Computed values

When a single H trapped at an O vacancy in amorphous Ga–Zn–O with an Ga:Zn cation ratio of 1:5 (charge: 0, H–Zn bonds: 1.67 Å and 1.74 Å, nearest O to H: 2.90 Å) is calculated with DFT-r2SCAN (remark: a learned potential made the glass), the q$_{Bader}$(H) is -0.42 e.

We ran ωB97M-V/C-PCM//B3LYP-D4 on the splitting of the silicon model compound SiH(SiH$_{3}$)(OH)-SiH$_{3}$ at the Si-Si bond by the OH⁻ anion in water (with 3 extra explicit water molecules and 1 M etchant, via an associative route) (remark: this method missed its lab check) and found that its Gibbs free energy of the reactant complex relative to the separated reactants at 25 °C is -18.4 kJ mol⁻¹, its relative Gibbs energy of TS1 (Si-O formation, 25 °C, separated reactants taken as zero) is 31.3 kJ mol⁻¹, its Gibbs free energy at 25 °C of adduct intermediate Int1 referenced to the infinitely separated reactants is 7.7 kJ mol⁻¹, its free energy of the second transition state (Si–Si bond breaking) with respect to the isolated reactants at 25 °C is 7.0 kJ mol⁻¹, its ΔG(IM2) relative to isolated reactants (bond cleaved, new group on central atom, T = 25 °C) is -15.5 kJ mol⁻¹ and its ΔG(separated reactants → H-transfer TS3) at 25 °C is -8.8 kJ mol⁻¹.

We ran PBE0-D3(BJ)//ωB97X-D3(BJ) on the gas-phase dissociative electron attachment e⁻ + GeMeCl2 → GeMeCl⁻ + Cl (remark: not checked against measurements) and found that its 0 K thermochemical limit for the reaction is 1.68 eV.

We ran ωB97M-V//ωB97X-D3(BJ) on gaseous ZrH2⁻ (anion of: zirconium dihydride) and found that its multiplicity of the most stable spin state is 2.

When an O atom (bonded to 2 Ga and 1 Zn at 1.84 to 2.04 Å) in underdense amorphous InGaZnO$_{4}$ of density 5.24 g/cm³ (pristine, quenched model 4) is calculated with HSE06 on r2SCAN geometries (remark: such values missed their lab check; a learned potential made the glass), the NQCC C_Q for ¹⁷O is 6.29 MHz.

When B on Ga's site next to interstitial N in wurtzite GaN [P63mc] (charge +2, spin 1/2, about Cs symmetry, nucleus: N with 2 N at 1.39 Å and 1 B at 1.45 Å, part of the defect and with the most spin) is calculated with r2SCAN on HSE06 geometries, the ¹⁴N quadrupole coupling constant e²qQ/h is 4.21 MHz and the spin density integrated over the atom's Voronoi cell is 0.514 electrons.

When the reaction RuCpEt(CO)2 → Ru(C5H5)(CO)2* + Et* (RuCpEt(CO)2 = dicarbonyl(cyclopentadienyl)(ethyl)ruthenium) on hydroxylated monoclinic ZrO$_{2}$($\bar{1}$11) facet bearing 4.5 bridging OH groups per square nanometer (1.33 nm² slab cell, gas phase at 10 Pa) is calculated with transition-state theory on optB88-vdW//r2SCAN+rVV10 (remark: r2SCAN+rVV10 missed its lab check on sticking probabilities; a higher saddle may lie on the way; a lower path may exist; the saddle covers only part of the step; with estimated vibrations), the log10 of the rate constant from the adsorbed state in s⁻¹ at 250 °C is -4.2.

When the isolated neutral P–Nb diatomic system (unrestricted formalism, lowest electronic state obtained) is calculated with scalar-relativistic Hartree-Fock (remark: unlike r2SCAN's), the twice the total spin projection (2S_z) at 0.2 Å is 2, the twice the total spin projection (2S_z) at 1.1 Å is 4 and the twice the total spin projection (2S_z) at 1.2 Å is 4.

When the short-circuited WN/wz-AlN/WN heterostructure (N-terminated electrodes, all layers (0001)-oriented) (monodomain ferroelectric 8 cation layers thick, NiAs-type WN constrained to its in-plane lattice, abrupt interfaces) is calculated with r2SCAN+rVV10 (remark: not checked against measurements; an electrode reconstructed; sensitive to spin), the electric field in the film perpendicular to the interfaces (positive in the polarisation direction) is 0.6 MV/cm.

We ran DFT-HSE06 on an N dangling bond (backed by two Ga and one Al) with S in place of the N near the interface of Al2O3 on Al0.25Ga0.75N(0001) (N-face Al$_{0.25}$Ga$_{0.75}$N(000$\bar{1}$)/Al$_{2}$O$_{3}$, interface no. 2, 1.3 Å on the Al$_{0.25}$Ga$_{0.75}$N side) (remark: one site in one model; shallow levels aren't counted) and found that its lowest-energy charge state over the entire Al$_{0.25}$Ga$_{0.75}$N bandgap is 0.00 e.

We ran rev-vdW-DF2 on Rh$_{2}$Al$_{5}$ [P6$_{3}$/mmc] and found that its enthalpy of formation at 298 K (harmonic approximation) is -0.728 eV per atom.

We ran rev-vdW-DF2 on *Al(C2H5)2 + *RhCl(PF3)2 → *Al(C2H5)2Cl + *Rh(PF3)2 on the mixed Al/Rh-terminated RhAl(110) surface (remark: this method missed its lab check; only an estimate, as no saddle converged) and found that its activation energy relative to the separately adsorbed reactants is 0.33 eV.

When the gas-phase reaction PMe2 → PMe + Me is calculated with a collision-limit estimate on PBE0-D3(BJ) (remark: not checked against measurements), the upper limit of log10 k∞ (k∞ in s⁻¹) at 200 °C is -13.7, the upper limit of log10 k∞ (k∞ in s⁻¹) at 300 °C is -8.3 and the upper limit of log10 k∞ (k∞ in s⁻¹) at 400 °C is -4.5.

When the reaction P-O + HF → P-F + H-O of one molecule with one P-O bond in P2O5-SiO2 glass with an atomic ratio Si:P of 8:1 (model composition Si$_{32}$P$_{4}$O$_{74}$) (reactant complex at one typical site, bond length 1.56 Å, attacked P bound to 4 O, leaving O bound to 1 P and 1 Si with a bond angle of 143°) is calculated with r2SCAN+rVV10 (remark: the glass is a bond-switching model), the distance between the attacked P and the leaving O is 1.55 angstrom, the separation between the P under attack and the incoming molecule's F is 3.22 angstrom, the r(F_mol···H_transferred) is 0.96 angstrom and the O(leaving)–H(transferred) distance is 3.91 angstrom.

When a free-standing 0.66 nm thick (100) film of CoSi [P213] (12 atomic layers, both faces Co/Si-terminated and cut 0.87 Å above the next Co/Si layer, with 5.2 H atoms/nm² adsorbed in an ordered layer on the top face, 300 K, current along the less conductive in-plane <100> axis) is calculated with RPBE on rescaled r2SCAN geometries (remark: not checked against measurements), the ballistic conductance per unit width for a Fermi level shift of -0.2 eV is 2.04 G₀/nm, the ballistic conductance per unit width for a Fermi level shift of -0.1 eV is 2.15 G₀/nm, the ballistic conductance per unit width for a Fermi level shift of +0.1 eV is 3.31 G₀/nm and the ballistic conductance per unit width for a Fermi level shift of +0.2 eV is 3.28 G₀/nm.

When H in an interstitial position in Mo$_{3}$Si [Pm$\bar{3}$n] (ground-state site, H source gas: H$_{2}$) is calculated with PBEsol on rescaled r2SCAN geometries (remark: not checked against measurements), the solution energy E$_{sol}$ excluding zero-point energy is 0.86 eV and the ΔE$_{sol}$ (with r2SCAN ZPE correction) is 1.00 eV.

We ran HSE06 on r2SCAN geometries on an O atom (neighbours Ga at 1.86 Å (which has 4 O), Ga at 1.88 Å (4 O), Ga at 1.92 Å (3 O); 3.09 Å from the defect) at an O vacancy (charge +1; the missing O was bonded to 2 Ga and 1 Zn; nearest metals Ga at 1.8 Å, Zn at 2.2 Å, Ga at 2.9 Å, Zn at 2.9 Å and Ga at 3.2 Å) in amorphous Ga-Zn mixed oxide with a molar Ga-to-Zn ratio of 1:1 (remark: a learned potential made the glass; this form is never the stable one in HSE06) and found that its spin-up minus spin-down s-electron count in the atomic PAW sphere is 0.006 electrons and its p-electron spin moment of the atom within its PAW sphere is 0.034 electrons.

We ran DFT-HSE06 on Fe in an interstitial position in 2H-WSe$_{2}$ (remark: a lower state may be missing; less sure for a partly filled d or f shell; this method missed its lab check) and found that its donor level (+/0) above E$_{v}$ is 1.41 eV and its donor level (+/0) below E$_{c}$ is 0.10 eV.

We ran DFT-HSE06 on a Mg substitutional on Ti in anatase TiO$_{2}$ (ground-state structure at each charge state q) (remark: not checked against measurements) and found that its min eig(P$_{ij}$), elastic dipole tensor, q = -2, E$_{F}$ − E$_{VBM}$ = 0 (positive for expansion) is 1.7 eV, its elastic dipole tensor, middle principal component, q = -2, E$_{F}$ at VBM, positive if the defect expands the lattice is 9.1 eV and its highest principal component of the elastic dipole tensor, P$_{max}$ (charge state -2, Fermi level at the valence band maximum, positive for expansion of the host) is 9.1 eV.

We ran DFT-HSE06 on Au in an interstitial position in monoclinic HfO$_{2}$ (ground-state structure at each charge state q) (remark: not checked against measurements) and found that its change in defect formation energy at -1.5% volumetric strain under hydrostatic deformation, charge state +1, Fermi level at the VBM is 222 meV, its change in defect formation energy at +1.5% volumetric strain under hydrostatic deformation, charge state +1, Fermi level at the VBM is -234 meV, its change in defect formation energy at -2% biaxial strain in the (001) plane for charge state +1, with the Fermi level at the VBM is 422 meV, its change in defect formation energy at +2% biaxial strain in the (001) plane for charge state +1, with the Fermi level at the VBM is -442 meV, its change in defect formation energy at -1% strain under uniaxial stress along [100], charge state +1, Fermi level at the VBM is 41 meV and its change in defect formation energy at +1% strain under uniaxial stress along [100], charge state +1, Fermi level at the VBM is -42 meV.

When a Ta substitutional on Ge in zinc blende Ge$_{0.5}$Si$_{0.5}$ (ordered structure, charge state -1, 2 unpaired electrons, phonon-carrier scattering neglected, defect concentration 1×10²⁰ cm⁻³, T = 300 K, RTA) is calculated with PBEsol (partly with r2SCAN force constants) + T-matrix and Boltzmann transport (remark: the same calculation in r2SCAN missed its lab check on dopants that give free carriers; leaves out scattering by the defect's spin or reorientation; from a small supercell, whose images affect the defect strongly; the real, disordered material conducts heat much less well), the phonon frequency at 50% thermal conductivity accumulation is 1.2 THz and the mean free path below which phonons carry 50% of the heat is 680 nm.

We ran r2SCAN+rVV10 on a vacancy of Se in free-standing monolayer PdSe2 (pentagonal) and found that its preferred charge state when the Fermi level lies at the middle of the band gap is 0.00 e.

When the reaction O-H* + WF6 → O-WF5* + HF on a-Al$_{2}$O$_{3}$ with a surface OH coverage of 7.2 per nm² (1.11 nm² surface unit cell) is calculated with HSE06-D3(BJ)//r2SCAN+rVV10 (remark: r2SCAN+rVV10 missed its lab check on barriers; a higher saddle may lie on the way; one patch of a glass that a learned potential made; other bonds change too; the slab has a lower form), the apparent activation energy relative to the separated reactants is -0.70 eV.

When B in an interstitial position in TiSi$_{2}$ [Cmcm] is calculated with DFT-r2SCAN (remark: not checked against measurements), the ΔE$_{f}$ relative to the most stable B site (Ti-rich limit set by E$_{f}$ = 0 for a native defect) is 2.58 eV, the ΔE$_{f}$ relative to the most stable B site (Si-rich limit set by E$_{f}$ = 0 for a native defect) is 1.36 eV and the formation energy above that of the most favorable B site, for chemical potentials at the middle of their allowed range is 1.97 eV.